formula	symmetry	theory	remark	result
yttrium copper fluoride (YCuF6)	R-3	r²SCAN	-	elastic constant (C11) 45.4 GPa; elastic constant (C12) -11.5 GPa; elastic constant (C13) 21.3 GPa; elastic constant (C33) 78.0 GPa; elastic constant (C44) 45.5 GPa; elastic constant (C14) -20.5 GPa
Mn2YGeSi	I4mm	r²SCAN	-	elastic constant (C11) 175 GPa; elastic constant (C12) 42.1 GPa; elastic constant (C13) 54.1 GPa; elastic constant (C33) 164 GPa; elastic constant (C44) 62.2 GPa; elastic constant (C66) 54.1 GPa
Mg-Pd-Cu compound Mg2Pd3Cu	P4/mmm	r²SCAN	elastically unstable	elastic constant (C11) 121 GPa; elastic constant (C12) 141 GPa; elastic constant (C13) 99.8 GPa; elastic constant (C33) 174 GPa; elastic constant (C44) 72.2 GPa; elastic constant (C66) 77.0 GPa
C2H6N8O3Pb	P2_1/c	r2SCAN+rVV10	-	elastic constant (C11) 34.2 GPa; elastic constant (C12) 19.0 GPa; elastic constant (C13) 28.2 GPa; elastic constant (C22) 49.3 GPa; elastic constant (C23) 46.5 GPa; elastic constant (C33) 69.6 GPa
strontium manganese sulfide (Sr2MnS3)	Pnma	r²SCAN	-	elastic constant (C11) 79.5 GPa; elastic constant (C12) 35.2 GPa; elastic constant (C13) 35.2 GPa; elastic constant (C22) 98.4 GPa; elastic constant (C23) 29.7 GPa; elastic constant (C33) 83.0 GPa
Ca2AuGa3	Cm	r²SCAN	-	elastic constant (C44) 43.4 GPa; elastic constant (C55) 33.2 GPa; elastic constant (C66) 45.6 GPa; elastic constant (C15) 3.0 GPa; elastic constant (C25) 7.8 GPa; elastic constant (C35) 4.2 GPa
yttrium tungsten oxide (Y2WO6)	P2/c	r²SCAN	-	elastic constant (C11) 256 GPa; elastic constant (C12) 104 GPa; elastic constant (C13) 113 GPa; elastic constant (C22) 310 GPa; elastic constant (C23) 115 GPa; elastic constant (C33) 268 GPa
Co-Ni-Sn compound CoNiSn2	P2/m	r²SCAN	-	elastic constant (C46) -1.5 GPa